Relaxed structures from a DFT study of the aqueous cleavage of the In-Sb bond of InCl2(H2O)-SbH2 (a cluster model of InSb) by H3PO4; 3 further explicit waters

They can include metastable forms and fragments. Learned potentials proposed many of the starting structures.

The products' complex (2 Cl, 13 H, 1 In, 8 O, 1 P and 1 Sb atoms, singlet), relaxed in B3LYP-D4 in a continuum of water:
26
pbc="F F F"
O -2.923 0.303 -1.394
In -1.088 1.389 -0.6
Cl -0.566 2.547 -2.692
Cl -2.448 3.1 0.514
Sb 3.402 -0.242 -0.814
O 0.002 -0.385 -1.219
P -0.458 -1.837 -1.147
O 0.593 -2.78 -1.871
O -0.367 -2.301 0.378
O -1.806 -2.102 -1.739
O 0.337 1.283 3.011
O 0.789 2.073 0.45
O -1.385 0.06 1.336
H -2.673 -0.649 -1.578
H -3.673 0.272 -0.776
H 3.206 -0.648 -2.468
H 5.074 -0.638 -0.849
H 1.586 1.618 0.113
H 1.516 -2.661 -1.578
H -0.725 -1.586 0.961
H 0.999 0.744 3.475
H 0.038 1.943 3.657
H 0.751 1.86 1.417
H 2.979 -1.83 -0.311
H -2.306 0.022 1.644
H -0.853 0.445 2.081

The reactants' complex (2 Cl, 13 H, 1 In, 8 O, 1 P and 1 Sb atoms, singlet), relaxed in B3LYP-D4 in a continuum of water:
26
pbc="F F F"
O -0.245 -1.395 4.19
In -0.982 -1.945 1.844
Cl 1.473 -1.918 1.295
Cl -1.29 -4.214 2.74
Sb -2.561 0.341 1.811
O 0.335 0.809 -3.256
P -0.013 0.066 -1.93
O -0.395 1.109 -0.818
O -1.119 -0.905 -2.12
O 1.366 -0.582 -1.499
O 2.057 2.692 -2.95
O 1.528 2.811 -0.218
O -1.433 -2.839 -0.301
H 0.463 -1.961 4.538
H 0.119 -0.495 4.223
H -3.355 -0.199 0.386
H -3.73 -0.452 2.797
H 1.02 1.571 -3.181
H 0.325 1.756 -0.546
H -0.859 -3.576 -0.562
H 1.959 2.879 -1.988
H 1.811 3.515 -3.401
H 1.247 3.643 0.197
H 2.222 2.454 0.361
H 1.375 -1.023 -0.61
H -1.319 -2.141 -1.003
